Computed values

Task: estimate the DFT-PBEsol result for NbTaN2 in P-3m1.
Answer: bulk modulus B_0 342 GPa

Task: estimate the PET-OMAD-S (machine-learned potential) result for W2MoO9 in Cmmm.
Answer: bulk modulus B_0 173 GPa

Q: What does DFT-r2SCAN give for CdAl7 in P4/mmm?
A: The bulk modulus B_0 is 83 GPa.

Q: What does MACE-MPA-0 (machine-learned potential) give for cubic zirconium dihydride (remark: doubtful: the cell is unstable against strain in DFT)?
A: The bulk modulus B_0 is 157 GPa.
Measurements on ZrH2 (I4/mmm) find a bulk modulus of 125 GPa.

Q: What does GFN1-xTB (tight binding) give for ordered Sn0.5Ge0.5 in F-43m, no. 216?
A: The bulk modulus B_0 is 65 GPa.

Task: estimate the SevenNet-0+D3(BJ) (machine-learned potential) result for CuPt-ordered Al0.5Ga0.5As.
Answer: bulk modulus B_0 70 GPa

Q: What does DFT-PBEsol give for fcc platinum?
A: The bulk modulus B_0 is 293 GPa.
Measurements on Pt (Fm-3m) find a bulk modulus of 278.3 GPa (298 K, isothermal).

Q: What does DFT-r2SCAN give for B2 ZnTi in Pm-3m, no. 221?
A: The bulk modulus B_0 is 126 GPa.

Task: estimate the GFN1-xTB (tight binding) result for ordered Sn0.1Si0.4Ge0.5 in Cm, no. 8.
Answer: bulk modulus B_0 75 GPa

Task: estimate the PET-OMat-S (machine-learned potential) result for vanadium platinum silicide (VPt2Si3) in Pmc21, no. 26.
Answer: bulk modulus B_0 169 GPa

Task: estimate the DFT-PBEsol result for scandium indium aluminum sulfide (ScInAl2S6) in R3, no. 146.
Answer: bulk modulus B_0 92 GPa

Task: estimate the SevenNet-0 (machine-learned potential) result for MoSiC2 in P-4m2.
Answer: bulk modulus B_0 188 GPa